r2SCAN+rVV10 shifted to the HSE06 gap run on triclinic C12H18Cl4N2OZn (space group P-1, #2) finished: threshold energy for direct absorption of 1 per micrometer = 5.49 eV, computed absorption threshold measured from the band-gap energy = 0.08 eV, threshold energy for direct absorption of 10 per micrometer = 5.70 eV, α at 589 nm (direct transitions only) = 0.00 per μm, theoretical maximum power conversion efficiency of a 0.5 μm thick solar cell from direct absorption = 0.0 %
r2SCAN+rVV10 shifted to the HSE06 gap run on C10H11ClCuN4O (space group P-1) finished: threshold energy for direct absorption of 1 per micrometer = 3.43 eV, computed absorption threshold measured from the band-gap energy = 0.03 eV, threshold energy for direct absorption of 10 per micrometer = 3.60 eV, α at 589 nm (direct transitions only) = 0.00 per μm, theoretical maximum power conversion efficiency of a 0.5 μm thick solar cell from direct absorption = 0.9 %
r2SCAN+rVV10 shifted to the HSE06 gap run on C7H5N3O (space group P21/c) finished: threshold energy for direct absorption of 1 per micrometer = 3.48 eV, computed absorption threshold measured from the band-gap energy = 0.00 eV, threshold energy for direct absorption of 10 per micrometer = 3.66 eV, α at 589 nm (direct transitions only) = 0.00 per μm, theoretical maximum power conversion efficiency of a 0.5 μm thick solar cell from direct absorption = 1.4 %
r2SCAN+U shifted to the HSE06 gap run on monoclinic Li2CuNiF6 (lithium copper nickel fluoride) (space group P2_1/c, #14) finished: threshold energy for direct absorption of 1 per micrometer = 4.58 eV, computed absorption threshold measured from the band-gap energy = 0.04 eV, threshold energy for direct absorption of 10 per micrometer = 6.07 eV, α at 589 nm (direct transitions only) = 0.00 per μm, theoretical maximum power conversion efficiency of a 0.5 μm thick solar cell from direct absorption = 0.0 %
r2SCAN shifted to the HSE06 gap run on trigonal SrErNpO6 (strontium erbium neptunium oxide) (space group P-31c, #163) (remark: 4f levels left out) finished: threshold energy for direct absorption of 1 per micrometer = 3.30 eV, computed absorption threshold measured from the band-gap energy = 0.08 eV, threshold energy for direct absorption of 10 per micrometer = 4.23 eV, α at 589 nm (direct transitions only) = 0.00 per μm, theoretical maximum power conversion efficiency of a 0.5 μm thick solar cell from direct absorption = 2.0 %
r2SCAN+rVV10 shifted to the HSE06 gap run on triclinic C15H13FN2O3 (space group P-1, #2) finished: threshold energy for direct absorption of 1 per micrometer = 4.01 eV, computed absorption threshold measured from the band-gap energy = 0.06 eV, threshold energy for direct absorption of 10 per micrometer = 4.02 eV, α at 589 nm (direct transitions only) = 0.00 per μm, theoretical maximum power conversion efficiency of a 0.5 μm thick solar cell from direct absorption = 0.0 %
r2SCAN shifted to the HSE06 gap run on monoclinic KBi(NO3)Cl3 (space group P2_1/c, #14) finished: threshold energy for direct absorption of 1 per micrometer = 4.82 eV, computed absorption threshold measured from the band-gap energy = 0.03 eV, threshold energy for direct absorption of 10 per micrometer = 5.10 eV, α at 589 nm (direct transitions only) = 0.00 per μm, theoretical maximum power conversion efficiency of a 0.5 μm thick solar cell from direct absorption = 0.0 %
r2SCAN shifted to the HSE06 gap run on orthorhombic Cu3P8S6Cl3 (space group Pnma, #62) finished: threshold energy for direct absorption of 1 per micrometer = 3.07 eV, computed absorption threshold measured from the band-gap energy = 0.13 eV, threshold energy for direct absorption of 10 per micrometer = 3.74 eV, α at 589 nm (direct transitions only) = 0.00 per μm, theoretical maximum power conversion efficiency of a 0.5 μm thick solar cell from direct absorption = 3.6 %
r2SCAN+rVV10 shifted to the HSE06 gap run on orthorhombic K3Mg2Br7 (potassium magnesium bromide) (space group Cmmm, #65) finished: threshold energy for direct absorption of 1 per micrometer = 4.86 eV, computed absorption threshold measured from the band-gap energy = 0.37 eV, threshold energy for direct absorption of 10 per micrometer = 5.91 eV, α at 589 nm (direct transitions only) = 0.00 per μm, theoretical maximum power conversion efficiency of a 0.5 μm thick solar cell from direct absorption = 0.0 %
r2SCAN+rVV10 shifted to the HSE06 gap run on monoclinic NaNpBr5 (sodium neptunium bromide) (space group C2/c, #15) finished: threshold energy for direct absorption of 1 per micrometer = 3.18 eV, computed absorption threshold measured from the band-gap energy = 0.41 eV, threshold energy for direct absorption of 10 per micrometer = 3.57 eV, α at 589 nm (direct transitions only) = 0.00 per μm, theoretical maximum power conversion efficiency of a 0.5 μm thick solar cell from direct absorption = 2.9 %
r2SCAN+U shifted to the HSE06 gap run on ZnFe(CO3)2 (space group P-1) finished: threshold energy for direct absorption of 1 per micrometer = 4.61 eV, computed absorption threshold measured from the band-gap energy = 0.65 eV, threshold energy for direct absorption of 10 per micrometer = 6.24 eV, α at 589 nm (direct transitions only) = 0.00 per μm, theoretical maximum power conversion efficiency of a 0.5 μm thick solar cell from direct absorption = 0.0 %
r2SCAN shifted to the HSE06 gap run on orthorhombic BaCd(SeO3)2 (space group Pnma, #62) finished: threshold energy for direct absorption of 1 per micrometer = 4.85 eV, computed absorption threshold measured from the band-gap energy = 0.22 eV, threshold energy for direct absorption of 10 per micrometer = 5.40 eV, α at 589 nm (direct transitions only) = 0.00 per μm, theoretical maximum power conversion efficiency of a 0.5 μm thick solar cell from direct absorption = 0.0 %